{"compound": "Al2Y", "space_group": "Fd-3m, No. 227", "system": "crystal structure from r2SCAN", "method": "HSE06 + Boltzmann transport with a constant mean free path", "remark": "the same calculation in r2SCAN missed its lab check", "1/(e·abs(mean RH)) at 295 K [×10²² cm⁻³]": 2.47, "μH(295 K) per nm of mean free path [cm²/Vs]": 1.39}
{"compound": "LaPt2B", "space_group": "P6222", "system": "r2SCAN structure", "method": "LAK + Boltzmann transport with a constant mean free path", "remark": "the same calculation in r2SCAN missed its lab check", "1/(e·abs(mean RH)) at 295 K [×10²² cm⁻³]": 1.06, "μH(295 K) per nm of mean free path [cm²/Vs]": 1.99}
{"compound": "Hf2PbC MAX phase", "system": "crystal structure from r2SCAN", "method": "r²SCAN + SOC + Boltzmann transport with a constant mean free path", "remark": "the same calculation in r2SCAN missed its lab check; so anisotropic that a polycrystal's value can lie far from the mean", "1/(e·abs(mean RH)) at 295 K [×10²² cm⁻³]": 1.81, "μH(295 K) per nm of mean free path [cm²/Vs]": 2.42}
{"compound": "Li2AuGa", "space_group": "F-43m, No. 216", "system": "crystal structure from r2SCAN", "method": "r²SCAN + Boltzmann transport with a constant mean free path", "remark": "this method missed its lab check", "1/(e·abs(mean RH)) at 295 K [×10²² cm⁻³]": 11.5, "μH(295 K) per nm of mean free path [cm²/Vs]": 0.606}
{"compound": "MgAl2Si2", "space_group": "P-3m1, No. 164", "system": "crystal structure from r2SCAN", "method": "r²SCAN + Boltzmann transport with a constant mean free path", "remark": "this method missed its lab check; the bands' parts of the mean Hall coefficient nearly cancel, so unequal scattering could change even its sign", "1/(e·abs(mean RH)) at 295 K [×10²² cm⁻³]": 0.457, "μH(295 K) per nm of mean free path [cm²/Vs]": 2.02}
{"compound": "MgGa", "space_group": "I41/a, No. 88", "system": "crystal structure from r2SCAN", "method": "r²SCAN + Boltzmann transport with a constant mean free path", "remark": "this method missed its lab check", "1/(e·abs(mean RH)) at 295 K [×10²² cm⁻³]": 3.12, "μH(295 K) per nm of mean free path [cm²/Vs]": 1.21}
{"compound": "Nb3Rh", "space_group": "Pm-3n, No. 223", "system": "crystal structure from r2SCAN", "method": "HSE06 + Boltzmann transport with a constant mean free path", "remark": "the same calculation in r2SCAN missed its lab check", "1/(e·abs(mean RH)) at 295 K [×10²² cm⁻³]": 4.93, "μH(295 K) per nm of mean free path [cm²/Vs]": 0.812}
{"compound": "MgAlSi", "space_group": "Pnma, No. 62", "system": "after r2SCAN structural relaxation, unit cell with b < a < c", "method": "r²SCAN + Boltzmann transport with a constant mean free path", "remark": "this method missed its lab check; so anisotropic that a polycrystal's value can lie far from the mean", "1/(e·abs(mean RH)) at 295 K [×10²² cm⁻³]": 4.51, "μH(295 K) per nm of mean free path [cm²/Vs]": 0.935}
{"compound": "TaB", "space_group": "Cmcm", "system": "r2SCAN structure, axes c < a < b", "method": "r²SCAN + Boltzmann transport with a constant mean free path", "remark": "this method missed its lab check", "1/(e·abs(mean RH)) at 295 K [×10²² cm⁻³]": 0.999, "μH(295 K) per nm of mean free path [cm²/Vs]": 4.30}
{"compound": "Ni5Ga3Sn2", "space_group": "Cmcm", "system": "r2SCAN structure, axes a < c < b", "method": "HSE06 + Boltzmann transport with a constant mean free path", "remark": "the same calculation in r2SCAN missed its lab check; so anisotropic that a polycrystal's value can lie far from the mean", "1/(e·abs(mean RH)) at 295 K [×10²² cm⁻³]": 6.20, "μH(295 K) per nm of mean free path [cm²/Vs]": 0.803}
{"compound": "Li2BaMg2Ge2", "space_group": "R-3m, No. 166", "system": "crystal structure from r2SCAN", "method": "r²SCAN + SOC + Boltzmann transport with a constant mean free path", "remark": "the same calculation in r2SCAN missed its lab check; its Fermi surface is small, so slight doping could change this greatly", "1/(e·abs(mean RH)) at 295 K [×10²² cm⁻³]": 0.0608, "μH(295 K) per nm of mean free path [cm²/Vs]": 3.44}
{"compound": "LuAgSn", "space_group": "P-62m, No. 189", "system": "crystal structure from r2SCAN", "method": "PBEsol + Boltzmann transport with a constant mean free path", "remark": "the same calculation in r2SCAN missed its lab check; so anisotropic that a polycrystal's value can lie far from the mean", "1/(e·abs(mean RH)) at 295 K [×10²² cm⁻³]": 0.689, "μH(295 K) per nm of mean free path [cm²/Vs]": 1.40}